First-principles data

1. zinc-blende GaAs (F-43m), Be on Ga's site next to Sn on Ga's site, charge 0, atom: As with 1 Be at 2.30 Å, 2 Ga at 2.46 Å and 1 Sn at 2.60 Å, 2.3 Å from the defect: PBEsol ΔSCF on r2SCAN geometries (remark: such values missed their lab check; one k-point can split like atoms by about 0.3 eV) binding-energy shift of the As 3d photoemission peak from its position in the defect-free material 0.06 eV
2. ScAl (Pm-3m), Sn diffusion via vacancies, substitutional on the Al site, paired with V_Al: PBEsol on r2SCAN geometries (remark: not checked against measurements; the whole cell distorts, so it may depend on the cell's size; an upper bound; activation energies built on it missed their lab check) migration barrier in all three dimensions 2.56 eV, peak energy of the highest impurity–vacancy exchange step, measured from the most strongly bound impurity–vacancy pair 2.41 eV
3. Cu (Fm-3m), cleavage through a sheet of Sn on Cu sites in the (111) plane, 18.09 Sn per nm² or 1 per primitive cell of the plane, neutral cell, cut between atomic planes 2.06 Å apart: r²SCAN (remark: not checked against measurements) relaxed cleavage energy (sum over both faces) 1.257 J/m^2
4. the gas-phase abstraction SiH3N(CH3)2 + NH2 → SiH3N(CH2)(CH3) + NH3: transition-state theory with Eckart tunneling on ωB97M-V//ωB97X-D3(BJ) log10 of the reaction efficiency k/k$_{coll}$ at 100 °C in the high-pressure limit -5.9, log10 of the reaction efficiency k/k$_{coll}$ at 200 °C in the high-pressure limit -5.5, log10 of the reaction efficiency k/k$_{coll}$ at 300 °C in the high-pressure limit -5.3, log10 of the reaction efficiency k/k$_{coll}$ at 400 °C in the high-pressure limit -5.0